Calculated properties

When the Ag-P pair (Ag on Cu's site and P on Cu's site) in Cu in Fm-3m (108-site supercell, 3.61 Å apart, on lattice sites 3.57 Å apart, sharing 4 host neighbours) is calculated with r²SCAN, the minimum P-Cu distance is 2.52 Å and the displacement of P from the ideal lattice site is 0.01 Å.